Computed values

compound & symmetry & case & functional & remark & result \\
\hline
Ca2MgPAs & Cmc21 & neutral As-on-P antisite, 30-atom cell & hybrid DFT (HSE06) & - & theoretical widest DOS gap near the Fermi level E$_F$ 2.052 eV; theoretical energy gap between occupied and unoccupied states 2.052 eV \\
CeCuOTe(100) slab & No. 129 & 12.1 Å film & PBEsol+SOC & doubtful & total magnetic moment per atom 0.09 μB/atom \\
Sb$_3$AsSe$_6$ & No. 11 & two-dimensional crystal, 2 layers & r²SCAN+D4 & - & ionisation energy 4.99 eV \\
HgZnSe2 & P3m1 & neutral Hg interstitial, 48-atom cell, from the pure elements & DFT (r2SCAN) & - & E$_{form}$ 1.29 eV \\
PuOsB$_4$(010) slab & No. 65 & 4.7 Å film & DFT (r2SCAN) & not the ground state & electron work function 2.95 eV \\
HfTiNi$_4$ & No. 216 & - & r²SCAN+rVV10 & - & N(E) within ~0.4 eV of E$_F$ 1.003 states/eV per atom \\
InSnI3 & C2/m & - & hybrid DFT (HSE06) & - & theoretical VBM–CBM gap 2.10 eV \\
Ag3CuAl2 & - & (110) film, about 9 Å thick (on the ordered crystal's own axes), with Au for the outermost Ag & vdW-DF2 & - & electron work function 4.47 eV \\